hybrid DFT (HSE06) predicts that orthorhombic chromium(II) orthosilicate (Fddd) (temperature: 300) has a four-phonon scattering fraction for heat-carrying phonons at room temperature (BTE, HSE06) of 10.3 % and a phonon MFP at 50% of cumulative κ_L at room temperature from the HSE06 Boltzmann transport equation of 52.3 nm.
DFT (r2SCAN) predicts that triclinic Al₂₂GdO₃₄ (P-1) has a bulk modulus B of 167 GPa.
r²SCAN+rVV10 gives orthorhombic Bi₃Ba₅O (Pnma) an average volume per atom of 39.9 A^3/atom.
DFT (r2SCAN) predicts that the orthorhombic Pd₄La₃Ge₄ (114) surface (Immm) has a surface energy of 1.01 J/m².
DFT (r2SCAN) gives orthorhombic PtSmGe₂ (Immm) an average volume per atom of 19.8 A^3/atom.
hybrid DFT (HSE06) gives InGeO3 (P-31m) a calculated minimum direct energy gap of 3.01 eV.
DFT (r2SCAN) gives trigonal barium antimonate (P-31m) a κ_lat along the a axis at room temperature from the phonon Boltzmann equation in r2SCAN of 10.64 W/(m K), a lattice thermal conductivity along the b axis at room temperature (BTE, r2SCAN) of 10.64 W/(m K), a c-axis κ_lat at room temperature from first-principles Boltzmann transport (r²SCAN) of 3.98 W/(m K), a Λ_50 at room temperature (phonon BTE, r2SCAN) of 25.2 nm, a Tr(κ_L)/3 of the isotopically pure material at room temperature (BTE, r2SCAN functional) of 8.48 W/(m K) and a r2SCAN BTE 4ph share of heat-carrying phonon scattering at room temperature of 6.5 %.
the bands' velocities (r²SCAN, with PBEsol's spin-orbit correction) predicts that Pd8CuSb2 (Immm) has a r2SCAN plasma energy including any spin-orbit correction of 4.43 eV.
r²SCAN+rVV10 gives Na2VS2F (P-3m1) a formation energy from the elements of -1.86 eV per atom.
Boltzmann equation in r²SCAN predicts that BaLaGa3O7 (Cmm2) has a Wigner coherence term as a fraction of the total lattice thermal conductivity at room temperature (r2SCAN, Boltzmann transport) of 26.17 %, a κ_L anisotropy (max/min) at room temperature from the r²SCAN phonon BTE of 1.17, a smallest eigenvalue of the κ_L tensor at room temperature (r2SCAN-BTE) of 1.68 W/(m K), a ⟨Γ/ω⟩ (phonon BTE, r2SCAN, 300 K) of 3.75 % and a directionally averaged lattice thermal conductivity κ_L at room temperature from the r2SCAN phonon BTE of 1.83 W/(m K).
r²SCAN+rVV10 predicts that tetragonal AlCu₂BS₄ (I-4) has a calculated density of 3.80 g/cm^3, a signed distance to the hull of all other phases (positive above) of 12 meV/atom and an atomization energy per atom of 4.53 eV per atom.
DFT (r2SCAN) predicts that cubic HgNa₁₂ (Im-3) has a formation energy from the elements of -0.03 eV per atom.